Simulation summary

DFT-PBEsol run on Ru self-diffusion along the coincidence interface of Ru(0001) with N-terminated TiN(111), commensurate 16:13 interface supercell, rotated 13.9°, TiN strained 0.3%/0.3% (remark: the same calculation in r2SCAN missed its lab check; an idealized interface) finished: diffusion barrier of the Ru vacancy along [2-1-10] = 2.47 eV, diffusion barrier of the Ru vacancy along [01-10] = 2.47 eV, Ru SIA migration energy along [2-1-10] = 1.87 eV, Ru SIA migration energy along [01-10] = 1.87 eV